Computed values

compound, space group, system, theory, remark, result
La₃FeAl₃Si₂ (101̄0) surface, P6̄2m, thickness t = 12.2 Å, r²SCAN+rVV10, -, E_surf 1.21 J m-2
Rb₂MgZnF₆, P4/mmm, "Mgᵢ⁰, supercell size: 30 atoms, reference: pure elements", DFT (r2SCAN), -, formation energy E_f 1.74 eV
Sr₂ScSbO₆, -, "(010) thin film, ~11 Å thick, outermost O replaced by S", DFT-PBEsol, -, electron affinity (EA) 5.26 eV
CdI2-type SnSe₂, -, "Li_Sn, substituted fraction x = 1/9", r²SCAN+rVV10, -, substitutional energy 1.76 eV
Ba₂AgO₃, Immm, "Pb_Ag, with 20% lead", r²SCAN-L, -, electronic DOS in a window of about ±0.4 eV centered on the Fermi energy 0.134 states/eV per atom
Fe₂Si, P3̄m1, "Sb_Si, substituted fraction x = 1/12", hybrid DFT (HSE06), -, electronic DOS in a window of about ±0.4 eV centered on the Fermi energy 0.355 states/eV per atom; spin polarisation near the Fermi level -29.08 %; total spin magnetic moment of the cell 53.72 μB; maximum local spin moment 2.995 μB
LaNiO6I, P312, -, CHGNet 0.3.0+D3(BJ) (machine-learned potential), without LO-TO splitting, ω_max(Γ) 705 1/cm
CaPtAl4, P21/m, "Zn substituting for Al (4-fold site), 1 in 16", BLYP, -, electronic DOS in a window of about ±0.4 eV centered on the Fermi energy 0.338 states/eV per atom
Al₂B₅N₇, C2, "Pb_Al, substituted fraction x = 1/6", r²SCAN+rVV10, -, total spin magnetic moment of the cell 1 μB; maximum local spin moment 0.171 μB
ScInCr₂O₈, P3̄m1, -, hybrid DFT (HSE06), -, ρ_calc 3.241 g/cc; average nearest-neighbor distance 1.772 Å; lattice constant a 5.568 Å; lattice constant c 7.476 Å; average bond length from Cr to its 4 closest atoms 1.629 Å
ZrNbV₄Ir₂, Pm, -, DFT-PBEsol, -, formation energy per atom -0.39 eV per atom
ZrGeO₄, I4₁/amd, "H_O, substituted fraction x = 1/24", DFT (r2SCAN), -, total spin magnetic moment of the cell 1 μB; maximum local spin moment 0.128 μB